Ga6PAs5 (P31m), neutral As vacancy (site 1 of 2), 36-atom cell by r2SCAN → mean radial shift ⟨Δr⟩ of the defect's first neighbours (negative if inward) -0.167 angstrom, displacement d_max of the most displaced host atom 0.400 angstrom
NiAl₂, (100) slab, slab thickness ca. 13 Å, Miller indices {111} in the underlying cubic lattice, Si substitution at the outermost Al positions by PBEsol (remark: doubtful) → density of states within about 0.2 eV of the Fermi energy 0.427 states/eV per atom
triclinic ordered ZnS₀.₁Te₀.₉ (P1), neutral Te vacancy (V_{Te}) (site 6 of 9), 40 atoms per supercell, pure elements as reference by MACE-MPA-0 (machine-learned potential) → E_form 2.84 eV
Mg₂MnI₆, neutral I vacancy (V_{I}) in a sheet, 36-atom supercell by HSE06 → calculated width of the largest electronic gap close to EF 3.345 eV, total spin moment per cell 19 μB, largest on-site spin moment 4.688 μB